Simulation summary

interstitial H in a stack of amorphous Ta2O5 between TiN(001) electrodes with 5.2 more O per nm², 2.4 Å from the electrode's outer plane at interface 1, 8.6×10¹³ per cm² by r2SCAN (remark: one site in one model) → number of Bader electrons that the electrode gains from the defect 0.32, length of the H atom's shortest bond, to O 0.970 Å, Bader charge of the H atom 0.61 e
substoichiometric polar Pca2_1 Hf₀.₅Zr₀.₅O₂ with uncompensated oxygen vacancies occupying 4.69% of the O sublattice, stress-free, one quasi-random Hf16Zr16O61 cell, single domain, axis 1 the long one and 3 along the polarization as counted from fluorite by PBEsol (remark: not checked against measurements) → piezoelectric constant d33 -4.9 pm/V, piezoelectric constant d31 -1.0 pm/V, piezoelectric constant d32 -2.0 pm/V, piezoelectric constant d15 -2.1 pm/V, piezoelectric constant d24 8.4 pm/V, piezoelectric constant d33,f of a clamped film (along c) -6.06 pm/V
zircon-type hafnium(IV) silicate by r2SCAN → top of the phonon bands (180-site supercell, without LO-TO splitting) 1117 cm-1
polar orthorhombic (Pca21) HfO2, (001) film at +3% biaxial strain by r2SCAN+rVV10 → mean Bader charge of Hf 2.74 e, mean Bader charge of O -1.37 e
zinc blende gallium monophosphide, missing P atom next to a missing Ga atom, in its lowest form at each charge by HSE06 (remark: not checked against measurements) → relaxation volume (charge -2, Fermi level at the valence band top) -21.4 Å³, relaxation volume (charge -2, Fermi level at the conduction band bottom) -14.9 Å³, slope of the formation energy with tensile biaxial strain in the (001) plane (charge -2, Fermi level at the valence band top, minimum over orientations) 103 meV/%, slope of the formation energy with tensile biaxial strain in the (001) plane (charge -2, Fermi level at the valence band top, maximum over orientations) 194 meV/%, slope of the formation energy with tensile strain under uniaxial stress along [110] (charge -2, Fermi level at the valence band top, minimum over orientations) 46 meV/%, slope of the formation energy with tensile strain under uniaxial stress along [110] (charge -2, Fermi level at the valence band top, maximum over orientations) 143 meV/%
otherwise clean 2×1-reconstructed Si(001) with the first atom's dimer partner replaced by one As atom, reaction H* + H* → H2(g) (recombinative desorption) at neighbouring atoms of two dimers in one row (Si-H and Si-H), 2.36 nm² cell by transition-state theory on HSE06-D3(BJ)//r2SCAN+rVV10 (remark: r2SCAN+rVV10 missed its lab check on barriers; a bare dimer is flat rather than buckled in some state) → log10 of the rate constant of crossing the barrier in s⁻¹ (400 °C) -2.2, log10 of the rate constant of crossing the barrier in s⁻¹ (600 °C) 1.6, log10 of the rate constant of crossing the barrier in s⁻¹ (800 °C) 4.0, log10 of the rate constant of crossing the barrier in s⁻¹ (1000 °C) 5.6
amorphous indium gallium zinc oxide with an atomic ratio of In:Ga:Zn = 5:1:6, In atom (bonded to 5 O; 3.99 Å from the defect) at interstitial H (charge +1; as a hydroxyl; nearest metals Zn at 2.5 Å, In at 2.5 Å, Ga at 2.6 Å, Zn at 2.7 Å and Zn at 3.0 Å) by r2SCAN (remark: such values missed their lab check, which had only other elements; a learned potential made the glass; includes a lasting rearrangement of the glass) → quadrupole coupling C_Q of ¹¹⁵In -222 MHz, field-gradient asymmetry η 0.63
O vacancy with 2 F added, near the interface between amorphous SiO₂ and the amorphous InGaZnO₄ beneath it (model 2), 0.5 Å into the amorphous InGaZnO4 from interface 2 by HISS (remark: one site in one model; shallow levels aren't counted) → stable charge across the gap of amorphous InGaZnO4 0.00 e